Simulation summary

Crystal	Symmetry	System	Theory	Remark	Isotropic hyperfine parameter a for ²⁷Al [MHz]	²⁷Al anisotropic hyperfine constant b (A∥ = a + 2b) [MHz]
alpha-Al2O3	No. 167	pair made of a substitutional N impurity at the O site and a substitutional N impurity at the O site (N_O–N_O), charge -1, spin 1/2, about C1 symmetry, nucleus: Al with 5 O at 1.87 to 2.01 Å and 1 N at 1.98 Å, 1.98 Å from the atom with the most spin	PBEsol on HSE06 geometries	the isotropic part lacks core polarization	7.36	2.31
wurtzite AlN	P63mc	Si on N's site, charge +1, spin 1, about Cs symmetry, nucleus: Al with 4 N at 1.86 to 1.93 Å, 4.7 Å from the atom with the most spin, mean of 2 alike	HSE06	the isotropic part lacks core polarization	5.53	0.97